Calculated properties

CO-covered Si-terminated CoSi2(111), supercell area of 1.12 nm² | rev-vdW-DF2 | work function (8.1 per nm²): 5.68 eV | mean Bader charge per adsorbate (8.1 per nm²): -0.40 e | work function (9.9 per nm²): 5.83 eV | mean Bader charge per adsorbate (9.9 per nm²): -0.47 e | work function (11.7 per nm²): 5.75 eV | mean Bader charge per adsorbate (11.7 per nm²): -0.50 e
Pb adatom on free-standing monovacancy graphene (one C atom missing), adsorption site, 71-atom periodic sheet | r²SCAN+rVV10 | work function (on the atom's side): 4.46 eV
epitaxial Pt lattice-matched in-plane to TiN(111), with a full layer of O at the positions of the next N atoms, 3-ML overlayer | r²SCAN+rVV10 (remark: an idealized termination) | work function: 5.43 eV | shortest distance from the first layer to substrate O: 2.16 Å | Bader charge per atom of the first layer: 0.12 e | magnitude of the top layer's Hirshfeld spin moment per atom: 0.46 μB | top layer's d-band centre relative to the Fermi level: -2.12 eV
pseudomorphic Al/Nb(110), 1 monolayer | r²SCAN+rVV10 | work function: 4.34 eV | shortest distance from the first layer to substrate Nb: 2.79 Å | Bader charge per atom of the first layer: -0.08 e | magnitude of the top layer's Hirshfeld spin moment per atom: 0.00 μB